| compound | symmetry | case | theory | remark | work function [eV] |
|---|---|---|---|---|---|
| hexagonal GeSb₂Te₄ | - | (101̄1) surface plane, 3.7 Å film | DFT-PBE | - | 4.88 |
| MnCo₂Ni | Pmm2 | (110) surface plane, 6.1 Å film | DFT-PBE | - | 4.73 |
| La₂Cu₂In | P4/mbm | (101) surface plane, 3.5 Å film | DFT-PBE | - | 2.94 |
| Zr₂NiZnGe₂ | Immm | (010) surface plane, 7.7 Å film | DFT-PBEsol | - | 4.24 |
| FeAsS | P2₁/c | (010) surface plane, 8.4 Å film | DFT-PBEsol | doubtful | 4.81 |
| tetrataenite (NiFe) | - | (110) surface plane, 5.2 Å film | DFT-PBEsol | - | 4.78 |
| Ru | - | (0001) film, about 9 Å thick | DFT-PBE | - | 5.01 |
| SnGeBi4Se8 | Cm | sheet, 1 layer | revTPSS | doubtful | 5.61 |